Calculated properties

BaLa$_2$F$_8$ in C2/m, no. 12 | PBE0 | theoretical bandgap 9.90 eV
MgZr2O5 in Cmcm | G0W0 with the Bethe-Salpeter equation (from r2SCAN) | lowest direct excitonic transition energy from G₀W₀ and the Bethe–Salpeter equation 6.01 eV | theoretical excitonic binding energy entering the optical bandgap 0.99 eV
LiMgGaF$_6$ in P4$_2$nm, no. 102 | r2SCAN+rVV10 | bulk modulus 90 GPa
Ag3InGa2Se6 in I-4, Cl on Se's site | a hydrogen-like model (on r2SCAN+rVV10's band mass) (remark: a hydrogen-like estimate) | depth of the donor charge transition level from the CBM 0.01 eV | ionisation energy of the defect's deepest level with respect to the closer band edge 0.01 eV
half-Heusler MnNiSb in F-43m, (331) surface | r²SCAN | surface energy γ 1.36 J m-2
TiTaNb in Fmm2, no. 42 | r²SCAN | mass density 10.01 g/cm^3 | formation energy with respect to competing phases 46 meV atom⁻¹ | atomisation energy per atom 6.32 eV per atom | Fermi-level density of states 1.38 per eV per atom
Ag$_4$ZnSi$_2$S$_7$ in Cc, no. 9 | HSE | theoretical minimum vertical gap between the valence and conduction bands 2.85 eV | theoretical E$_g$ (with SOC) 2.50 eV | mass density 4.31 g/cm^3 | formation energy with respect to competing phases 12 meV atom⁻¹
2H-TaSe$_2$ | r2SCAN+rVV10 | exfoliation energy 22.63 meV/Å²
α-Sr$_2$P$_2$O$_7$ | r2SCAN+rVV10 | ΔH$_f$ -3.07 eV per atom
Tl6PbI8 in Fm-3m | r2SCAN+rVV10 | average volume per atom 44.5 Å3/atom
Y$_4$HfIr$_5$ in P4/mmm, no. 123 | r²SCAN | bulk modulus 151 GPa
Y3Ga3Si in Imm2 | r²SCAN | ΔH$_f$ -0.79 eV per atom